formula & symmetry & system & method & remark & substitution energy [eV] \\
\hline
MoS$_{2}$ (molybdenum sulfide) & - & substitutional Cl on the S site in a sheet, 1 in 24 & PET-OMat-S (machine-learned potential) & - & 0.3 \\
Ga$_{2}$In$_{2}$SSe$_{3}$ & P3m1 & substitutional P on the S site, 1 in 4 & MACE-MPA-0+D3(BJ) (machine-learned potential) & - & 1.2 \\
ZrHf$_{7}$CN$_{7}$ & P1 & substitutional Cl on the N site (site 1 of 7), 1 in 14 & PET-OMat-S (machine-learned potential) & - & 3.8 \\
SnGe$_{2}$SeTe$_{2}$ & P3m1 & substitutional S on the Se site, 1 in 4 & MACE-MPA-0 (machine-learned potential) & doubtful: it includes the strain energy of another functional's geometry & 0.1 \\
NbPt2Si3 & Pmc21 & Ge substituting for Si (next to 1 Nb, 5 Pt and 2 Si), 1 in 12 & r²SCAN+D3(BJ)-ATM+SOC & doubtful: it includes the strain energy of another functional's geometry & 0.5 \\
Al$_{2}$Bi$_{2}$Cu$_{2}$S$_{3}$Cl$_{8}$ & P6$_{3}$/m & substitutional Pb on the Bi site, 1 in 4 & PBE+D3 & doubtful: it includes the strain energy of another functional's geometry & -0.3 \\
1T-TiS2 & P-3m1 & N substituting for S, under +1.5% of biaxial strain in the (0001) plane, 1 in 18 & PET-MAD-S 1.6 (machine-learned potential) & doubtful: it includes the strain energy of another functional's geometry & 1.1 \\
ScTaO$_{4}$ (scandium tantalum oxide) & C2/c & substitutional La on the Sc site, 1 in 4 & DFT-r2SCAN & - & 0.4 \\